DFT results

## Zr2TiNb2N5 in I4mm, (110) surface, 6.6 Å film
HSE12s results
remark: doubtful: the cell's symmetry or starting geometry may have kept it from a lower structure
vacuum work function: 2.34 eV

## TiPt3Cu2 in P2/m
rev-vdW-DF2 results
D(E) averaged from about 0.4 eV below to about 0.4 eV above EF: 0.420 states/eV per atom

## Au-Ag-Li-Cd compound Au4Ag2LiCd2 in Cm
r2SCAN+D4+SOC results
remark: doubtful: it includes the strain energy of another functional's geometry
ΔEf: -0.23 eV atom⁻¹

## Sc-Ag-Cu-Al compound Sc4Ag2CuAl in R-3m, (11-20)-oriented surface, 11.8 Å thick layer
PET-OMat-S (machine-learned potential) results
specific surface energy: 1.12 J/m^2

## silver chromium telluride AgCrTe2 in R-3m, (11-20)-oriented surface, 3.9 Å thick layer
HSE06 results
remark: doubtful: it includes the strain energy of another functional's geometry
specific surface energy: 0.37 J/m^2

## indium manganese iodide InMnI3, film with its surfaces parallel to the (110) planes, thickness ≈ 8 Å, indices referred to the ordered cell
HSE06 results
remark: not the ground state
calculated band gap Eg: 2.86 eV

## Os4Si3Ge in R3
HSE06 results
ΔEf: -0.40 eV atom⁻¹

## Ta-Co-Al compound Ta2Co2Al in P4/mbm, Ge on the Al site (GeAl), 1-in-6 replacement
r²SCAN results
D(E) averaged from about 0.4 eV below to about 0.4 eV above EF: 0.559 states/eV per atom

## half-Heusler RhMnSb
BEEF-vdW results
D(E) averaged from about 0.4 eV below to about 0.4 eV above EF: 0.669 states/eV per atom
degree of spin polarisation around EF: 5.53 %
max. atomic spin moment ms: 3.706 Bohr magnetons
E_MAE (easy axis > 0): 0.000 meV/atom
volumetric magnetocrystalline anisotropy Kmc (positive for easy axis, negative for easy plane): 0.000 MJ/m³
orbital magnetic moment of the most magnetic element: 0.028 Bohr magnetons

## Mg-La-Au-In compound Mg3La3AuIn2 in P-62m
PBEsol results
ΔEf: -0.50 eV atom⁻¹

## BaPdGe3 in I4mm, (100) surface, 6.8 Å film
HSE12s results
calculated band gap Eg: 0.00 eV

## calcium indium bismuth nitride Ca2InBiN in P4/mmm, neutral N-site vacancy (VN), 30-site supercell, all Δμ = 0 relative to the elemental phases
LDA results
remark: doubtful: it includes the strain energy of another functional's geometry
ΔEf: 0.52 eV

## Sr-Au-Zn-Sn compound SrAuZn2Sn in I4mm, (100)-oriented surface, 8.9 Å thick layer
r2SCAN+SOC results
remark: doubtful: it includes the strain energy of another functional's geometry
specific surface energy: 0.86 J/m^2

## kesterite ZnAg2GeSe4, Sn on the Ge site (SnGe), 1-in-5 replacement
PBEsol results
substitution energy: -0.21 eV

## ZrAsS in C2/m, neutral interstitial N atom (N_i), 30-site supercell, all Δμ = 0 relative to the elemental phases
PET-MAD-S 1.6 (machine-learned potential) results
ΔEf: 0.95 eV

## Mn-Cr-Pt compound MnCr3Pt12 in Im-3m
r²SCAN results
mean atomic volume: 14.8 A^3/atom

## Mn-Co-Pd-Ni compound MnCoPd3Ni3 in P4mm
r²SCAN results
cell length a: 3.740 angstrom
c-axis length: 7.321 angstrom

## Ga3AlBAs5 in Cm, (010) surface, 3.9 Å film
WC results
valence band maximum below the vacuum level: 5.38 eV

## manganese platinum sulfide Mn3PtS8 in R-3m, two-dimensional crystal, 2-layer-thick film
r²SCAN results
valence band maximum below the vacuum level: 6.18 eV

## La2PdAl6 in P-3m1
PET-OMAD-S (machine-learned potential) results
remark: without LO-TO splitting
ω_max(Γ): 339 cm-1

## barium yttrium sulfide Ba2YS3 in C2/m, (010)-oriented surface, 6.3 Å thick layer
PBEsol results
vacuum work function: 2.73 eV

## ZnCd3S2Se2 in Amm2, (010)-oriented surface, 15.8 Å thick layer
HSE06 results
remark: doubtful: it includes the strain energy of another functional's geometry
specific surface energy: 0.28 J/m^2

## orthorhombic Pt3Si, Al on the Si site (AlSi), 1-in-8 replacement
HSE06 results
substitution energy: -0.55 eV

## Nb-Ru-Ir compound Nb4Ru5Ir in P-1, (001)-oriented surface, 12.2 Å thick layer
r²SCAN results
specific surface energy: 2.81 J/m^2

## Sc4BiSb2 in I-42d, neutral Sb vacancy, 28-atom cell
HSE06 results
D(E) averaged from about 0.4 eV below to about 0.4 eV above EF: 0.914 states/eV per atom

## Sc-Cu-In compound ScCuIn in P6_3/mmc, (11-20)-oriented surface, 9.0 Å thick layer
r²SCAN results
D(E) averaged from about 0.2 eV below to about 0.2 eV above EF: 0.774 states/eV per atom

## wurtzite ZnS, Ta on the Zn site (TaZn), 1-in-18 replacement
r²SCAN results
remark: doubtful: the moment doesn't fit the electron count, so bands are partly filled on this k-mesh
net μ_spin per cell: 2.75 Bohr magnetons
max. atomic spin moment ms: 1.340 Bohr magnetons

## CuAgB2Se4 in I-4
LDA results
mean atomic volume: 17.7 A^3/atom

## SrPt2CuSi2 in P-3m1, (10-10) surface, 14.4 Å film
MACE-MPA-0 (machine-learned potential) results
specific surface energy: 1.31 J/m^2

## Ru-Rh-Al compound Ru5Rh2Al7 in P2/m, Co on the Rh site (CoRh), 1-in-4 replacement
r²SCAN results
cell length a: 6.650 angstrom
cell parameter along the b axis: 2.969 angstrom
c-axis length: 9.394 angstrom
mean distance between the dopant and its 8 nearest neighbours: 2.553 angstrom
atomic volume change ΔΩ/Ω0: -0.836 %

## ReMoS3Se in P2/m, two-dimensional crystal, 4-layer-thick film
r2SCAN+D3(BJ) results
D(E) averaged from about 0.2 eV below to about 0.2 eV above EF: 0.488 states/eV per atom

## Pt-Pd-Ag compound PtPd2Ag6 in C2/m
PET-OMat-S (machine-learned potential) results
remark: without LO-TO splitting
ω_max(Γ): 171 cm-1